First-principles data

r2SCAN predicts that ZrNb4S8 (space group #194) has a g(EF) of 0.050 per eV per atom. r2SCAN gives CuAg2Al6 (space group Immm) a g(EF) of 0.28 per eV per atom. r2SCAN predicts that MgRuIr6 (space group #123) has a g(EF) of 0.68 per eV per atom. r2SCAN gives La2IrCu3Ga4 (space group #115) a g(EF) of 0.56 per eV per atom. r2SCAN predicts that shandite-type Ni3Pb2Se2 (space group R-3m) has a g(EF) of 0.48 per eV per atom. r2SCAN gives La2Ag4Zn3 (space group #69) a g(EF) of 0.51 per eV per atom. r2SCAN predicts that Y6Zn2Sb (space group Immm) has a g(EF) of 0.60 per eV per atom. r2SCAN predicts that ordered CoGa0.2Al0.8 (space group #123) has a g(EF) of 0.20 per eV per atom. r2SCAN gives Cu3Sn (space group #221) a g(EF) of 0.27 per eV per atom. r2SCAN predicts that Sc4O5 (space group #87) has a g(EF) of 0.33 per eV per atom. r2SCAN predicts that Y6RhS4 (space group #63) has a g(EF) of 0.43 per eV per atom. r2SCAN predicts that CoGa2Al6 (space group P-62m) has a g(EF) of 0.26 per eV per atom. r2SCAN predicts that Fe2Ni7 (space group #162) has a g(EF) of 0.78 per eV per atom. r2SCAN predicts that Y5Al (space group #123) has a g(EF) of 0.76 per eV per atom. r2SCAN gives Zr3P2 (space group Pnma) a g(EF) of 0.47 per eV per atom. r2SCAN gives CeAuAl3 (space group I4mm) a g(EF) of 0.28 per eV per atom.